Within DFT-HSE06, Sb2O2Se [I4/mmm] is found to have a theoretical E_gap of 0.53 eV.
Li2CuW2O8 [P-1] was studied in r2SCAN+U, where its heat of formation equals -2.09 eV/atom.